Calculated properties

NbNiO4 (001) surface in C2/m, no. 12 by r²SCAN -> E_surf 0.8 J m-2